Computed values

amorphous InGaZnO_x (In/Ga/Zn molar ratio 1/3/6), Zn atom (neighbours O at 1.94, 1.97 and 2.04 Å; H at 1.69 Å; nearest metal Zn at 2.92 Å; 1.69 Å from the defect) at interstitial H (charge -1; as H on metal; nearest metals Zn at 1.7 Å, Zn at 1.7 Å, Ga at 2.6 Å, Zn at 2.7 Å and Ga at 3.0 Å)
functional: r²SCAN
remark: not checked against measurements; a learned potential made the glass; usually not the lowest form at this charge; without the cell's charged background, about 0.2 eV higher per unit of positive charge; with the core hole its sign may differ
initial-state Zn 1s binding energy relative to the average for zinc in the defect-free film: 0.25 eV
defect-induced initial-state shift in the Zn 1s binding energy of the same atom: -0.23 eV

amorphous InGaZnO_x (In/Ga/Zn molar ratio 3/1/2), Zn atom (bonded to 4 O; 3.00 Å from the defect) at an O vacancy holding one H (charge -1; as H on metal; the missing O was bonded to 2 In and 2 Zn; nearest metals In at 1.3 Å, In at 1.7 Å, In at 2.8 Å, Zn at 3.8 Å and Ga at 3.8 Å)
functional: r²SCAN
remark: not checked against measurements; a learned potential made the glass; metals trap two of the electrons, and in HSE06 such forms are almost never as stable as charge +1; without the cell's charged background, about 0.2 eV higher per unit of positive charge; with the core hole its sign may differ
initial-state Zn 1s binding energy relative to the average for zinc in the defect-free film: -0.56 eV
defect-induced initial-state shift in the Zn 1s binding energy of the same atom: 0.07 eV

InGaZnO4 (amorphous, low density, 5.53 g/cm³), Zn atom (bonded to 4 O; 3.51 Å from the defect) at an O vacancy (charge 0; the missing O was bonded to 2 In and 1 Zn; nearest metals In at 1.6 Å, In at 1.9 Å, Zn at 3.4 Å, Zn at 3.4 Å and Zn at 3.5 Å)
functional: r²SCAN
remark: not checked against measurements; a learned potential made the glass; with the core hole its sign may differ
initial-state Zn 1s binding energy relative to the average for zinc in the defect-free film: 0.01 eV
defect-induced initial-state shift in the Zn 1s binding energy of the same atom: 0.34 eV

amorphous InGaZnO_x (In/Ga/Zn molar ratio 1/1/4), Zn atom (bonded to 4 O; 2.58 Å from the defect) at interstitial H (charge +1; as a hydroxyl; nearest metals Ga at 2.5 Å, Zn at 2.5 Å, Zn at 2.6 Å, Zn at 2.7 Å and In at 2.8 Å)
functional: r²SCAN
remark: not checked against measurements; a learned potential made the glass; without the cell's charged background, about 0.2 eV higher per unit of positive charge; with the core hole its sign may differ
initial-state Zn 1s binding energy relative to the average for zinc in the defect-free film: -0.04 eV
defect-induced initial-state shift in the Zn 1s binding energy of the same atom: 0.01 eV

amorphous ternary oxide containing indium and zinc in a mole ratio of 1 to 2, Zn atom (bonded to 4 O; 2.52 Å from the defect) (the higher in shift of 2 such) at interstitial H (charge -1; as a hydroxyl; nearest metals Zn at 2.5 Å, Zn at 2.5 Å, In at 2.5 Å, Zn at 2.6 Å and Zn at 2.8 Å)
functional: r²SCAN
remark: not checked against measurements; a learned potential made the glass; metals trap two of the electrons, and in HSE06 such forms are almost never as stable as charge +1; without the cell's charged background, about 0.2 eV higher per unit of positive charge; with the core hole its sign may differ
initial-state Zn 1s binding energy relative to the average for zinc in the defect-free film: 0.18 eV
defect-induced initial-state shift in the Zn 1s binding energy of the same atom: 0.10 eV

amorphous ternary oxide containing indium and zinc in a mole ratio of 1 to 1, Zn atom (bonded to 4 O; 3.55 Å from the defect) at interstitial H (charge -1; as H on metal; nearest metals Zn at 1.7 Å, Zn at 1.8 Å, In at 2.8 Å, Zn at 2.9 Å and Zn at 3.1 Å)
functional: r²SCAN
remark: not checked against measurements; a learned potential made the glass; usually not the lowest form at this charge; without the cell's charged background, about 0.2 eV higher per unit of positive charge; with the core hole its sign may differ
initial-state Zn 1s binding energy relative to the average for zinc in the defect-free film: 0.53 eV
defect-induced initial-state shift in the Zn 1s binding energy of the same atom: -0.12 eV

amorphous In-Zn oxide (In:Zn = 1:3), Zn atom (bonded to 4 O; 2.75 Å from the defect) at an O vacancy holding two H (charge +2; as one H on metal and a hydroxyl; the missing O was bonded to 3 In and 1 Zn; nearest metals Zn at 2.1 Å, In at 2.1 Å, In at 2.2 Å, In at 2.7 Å and Zn at 2.8 Å)
functional: r²SCAN
remark: not checked against measurements; a learned potential made the glass; without the cell's charged background, about 0.2 eV higher per unit of positive charge; with the core hole its sign may differ
initial-state Zn 1s binding energy relative to the average for zinc in the defect-free film: 0.10 eV
defect-induced initial-state shift in the Zn 1s binding energy of the same atom: -0.04 eV

amorphous Ga-Zn oxide (Ga:Zn = 1:5), Zn atom (neighbours O at 1.94, 1.96 and 2.03 Å; H at 1.72 Å; nearest metal Zn at 2.67 Å; 1.72 Å from the defect) at an O vacancy holding one H (charge -1; as H on metal; the missing O was bonded to 4 Zn; nearest metals Zn at 1.4 Å, Zn at 1.6 Å, Zn at 1.8 Å, Zn at 2.2 Å and Zn at 3.6 Å)
functional: r²SCAN
remark: not checked against measurements; a learned potential made the glass; metals trap two of the electrons, and in HSE06 such forms are almost never as stable as charge +1; without the cell's charged background, about 0.2 eV higher per unit of positive charge; with the core hole its sign may differ
initial-state Zn 1s binding energy relative to the average for zinc in the defect-free film: 0.78 eV
defect-induced initial-state shift in the Zn 1s binding energy of the same atom: 0.60 eV

amorphous InGaZnO_x (In/Ga/Zn molar ratio 2/1/1), Zn atom (bonded to 4 O; 2.95 Å from the defect) at interstitial H (charge +1; as a hydroxyl; nearest metals Ga at 2.4 Å, In at 2.7 Å, In at 2.8 Å, Ga at 2.9 Å and Zn at 3.0 Å)
functional: r²SCAN
remark: not checked against measurements; a learned potential made the glass; without the cell's charged background, about 0.2 eV higher per unit of positive charge; with the core hole its sign may differ
initial-state Zn 1s binding energy relative to the average for zinc in the defect-free film: 0.26 eV
defect-induced initial-state shift in the Zn 1s binding energy of the same atom: 0.05 eV

amorphous In-Ga-Zn oxide (In:Ga:Zn = 1:3:2), Zn atom (bonded to 4 O; to 5 O without the defect; 2.62 Å from the defect) at an O vacancy holding one H (charge -1; as H on metal; the missing O was bonded to 2 In, 1 Ga and 1 Zn; nearest metals Ga at 1.8 Å, In at 1.9 Å, Zn at 2.6 Å, In at 3.0 Å and Ga at 3.6 Å)
functional: r²SCAN
remark: not checked against measurements; a learned potential made the glass; it may ionize in a larger cell; metals trap two of the electrons, and in HSE06 such forms are almost never as stable as charge +1; without the cell's charged background, about 0.2 eV higher per unit of positive charge; with the core hole its sign may differ
initial-state Zn 1s binding energy relative to the average for zinc in the defect-free film: 0.30 eV
defect-induced initial-state shift in the Zn 1s binding energy of the same atom: 0.34 eV

amorphous InGaZnO_x (In/Ga/Zn molar ratio 2/2/1), Zn atom (neighbours O at 1.99, 1.99, 2.07, 2.16 and 2.43 Å; nearest metal Ga at 2.75 Å), defect-free, quenched sample 6
functional: r²SCAN
remark: not checked against measurements; a learned potential made the glass
initial-state Zn 1s binding energy relative to the average for zinc in the defect-free film: 0.15 eV

amorphous InGaZnO_x (In/Ga/Zn molar ratio 1/2/1), Zn atom (bonded to 4 O; 3.63 Å from the defect) at an O vacancy holding one H (charge +1; as H on metal; the missing O was bonded to 1 In, 2 Ga and 1 Zn; nearest metals Ga at 1.8 Å, Ga at 2.1 Å, In at 2.2 Å, Zn at 2.4 Å and Zn at 3.6 Å)
functional: r²SCAN
remark: not checked against measurements; a learned potential made the glass; without the cell's charged background, about 0.2 eV higher per unit of positive charge; with the core hole its sign may differ
initial-state Zn 1s binding energy relative to the average for zinc in the defect-free film: 0.37 eV
defect-induced initial-state shift in the Zn 1s binding energy of the same atom: 0.05 eV

amorphous ternary oxide containing gallium and zinc in a mole ratio of 1 to 2, Zn atom (bonded to 5 O; 3.98 Å from the defect) at an O vacancy holding one H (charge -1; as H on metal; the missing O was bonded to 2 Ga and 1 Zn; nearest metals Zn at 1.6 Å, Ga at 1.8 Å, Zn at 3.0 Å, Ga at 3.2 Å and Zn at 3.3 Å)
functional: r²SCAN
remark: not checked against measurements; a learned potential made the glass; metals trap two of the electrons, and in HSE06 such forms are almost never as stable as charge +1; without the cell's charged background, about 0.2 eV higher per unit of positive charge; with the core hole its sign may differ
initial-state Zn 1s binding energy relative to the average for zinc in the defect-free film: -0.07 eV
defect-induced initial-state shift in the Zn 1s binding energy of the same atom: 0.10 eV

amorphous InGaZnO_x (In/Ga/Zn molar ratio 1/1/2), Zn atom (bonded to 4 O; 3.82 Å from the defect) at interstitial H (charge -1; as H on metal; nearest metals Zn at 1.7 Å, Zn at 1.7 Å, Zn at 2.7 Å, In at 2.9 Å and Zn at 3.0 Å)
functional: r²SCAN
remark: not checked against measurements; a learned potential made the glass; usually not the lowest form at this charge; without the cell's charged background, about 0.2 eV higher per unit of positive charge; with the core hole its sign may differ
initial-state Zn 1s binding energy relative to the average for zinc in the defect-free film: -0.34 eV
defect-induced initial-state shift in the Zn 1s binding energy of the same atom: -0.02 eV

amorphous ternary oxide containing indium and zinc in a mole ratio of 1 to 5, Zn atom (bonded to 5 O; to 4 O without the defect; 2.44 Å from the defect) at interstitial H (charge +1; as a hydroxyl; nearest metals Zn at 2.4 Å, Zn at 2.4 Å, Zn at 2.4 Å, Zn at 2.5 Å and Zn at 2.5 Å)
functional: r²SCAN
remark: not checked against measurements; a learned potential made the glass; without the cell's charged background, about 0.2 eV higher per unit of positive charge; with the core hole its sign may differ
initial-state Zn 1s binding energy relative to the average for zinc in the defect-free film: 0.30 eV
defect-induced initial-state shift in the Zn 1s binding energy of the same atom: 0.04 eV

amorphous In-Ga-Zn oxide (In:Ga:Zn = 4:2:3), Zn atom (bonded to 4 O; 3.23 Å from the defect) at an O vacancy holding one H (charge +1; as H on metal; the missing O was bonded to 1 In, 1 Ga and 1 Zn; nearest metals Ga at 1.8 Å, In at 2.1 Å, Zn at 2.4 Å, In at 3.2 Å and Zn at 3.3 Å)
functional: r²SCAN
remark: not checked against measurements; a learned potential made the glass; without the cell's charged background, about 0.2 eV higher per unit of positive charge; with the core hole its sign may differ
initial-state Zn 1s binding energy relative to the average for zinc in the defect-free film: 0.24 eV
defect-induced initial-state shift in the Zn 1s binding energy of the same atom: 0.07 eV

amorphous In-Ga-Zn oxide (In:Ga:Zn = 3:2:1), Zn atom (bonded to 4 O; 3.29 Å from the defect) at interstitial H (charge -1; as a hydroxyl; nearest metals Zn at 2.6 Å, Ga at 2.6 Å, In at 2.8 Å, Ga at 2.9 Å and Zn at 3.3 Å)
functional: r²SCAN
remark: not checked against measurements; a learned potential made the glass; metals trap two of the electrons, and in HSE06 such forms are almost never as stable as charge +1; includes a lasting rearrangement of the glass; without the cell's charged background, about 0.2 eV higher per unit of positive charge; with the core hole its sign may differ
initial-state Zn 1s binding energy relative to the average for zinc in the defect-free film: -0.40 eV
defect-induced initial-state shift in the Zn 1s binding energy of the same atom: 0.21 eV

amorphous In-Ga-Zn oxide (In:Ga:Zn = 4:1:1), Zn atom (bonded to 4 O; 2.96 Å from the defect) at an O vacancy holding one H (charge +1; as H on metal; the missing O was bonded to 3 In and 1 Zn; nearest metals In at 2.0 Å, In at 2.2 Å, Zn at 2.3 Å, In at 2.4 Å and Zn at 3.2 Å)
functional: r²SCAN
remark: not checked against measurements; a learned potential made the glass; without the cell's charged background, about 0.2 eV higher per unit of positive charge; with the core hole its sign may differ
initial-state Zn 1s binding energy relative to the average for zinc in the defect-free film: 0.01 eV
defect-induced initial-state shift in the Zn 1s binding energy of the same atom: 0.07 eV

amorphous In-Ga-Zn oxide (In:Ga:Zn = 2:1:2), Zn atom (neighbours O at 1.93, 1.97, 2.04 and 2.04 Å; nearest metal Zn at 2.97 Å; 3.81 Å from the defect) at an O vacancy (charge +2; the missing O was bonded to 2 Ga and 1 Zn; nearest metals Zn at 2.1 Å, Ga at 2.3 Å, Ga at 2.8 Å, Zn at 3.1 Å and In at 3.1 Å)
functional: r²SCAN
remark: not checked against measurements; a learned potential made the glass; without the cell's charged background, about 0.2 eV higher per unit of positive charge; with the core hole its sign may differ
initial-state Zn 1s binding energy relative to the average for zinc in the defect-free film: -0.15 eV
defect-induced initial-state shift in the Zn 1s binding energy of the same atom: -0.25 eV

amorphous In-Ga-Zn oxide (In:Ga:Zn = 5:1:3), Zn atom (bonded to 5 O; to 4 O without the defect; 3.96 Å from the defect) at interstitial H (charge -1; as H on metal; nearest metals In at 2.0 Å, In at 2.1 Å, In at 2.3 Å, Zn at 2.8 Å and Ga at 3.4 Å)
functional: r²SCAN
remark: not checked against measurements; a learned potential made the glass; usually not the lowest form at this charge; without the cell's charged background, about 0.2 eV higher per unit of positive charge; with the core hole its sign may differ
initial-state Zn 1s binding energy relative to the average for zinc in the defect-free film: -0.13 eV
defect-induced initial-state shift in the Zn 1s binding energy of the same atom: -0.15 eV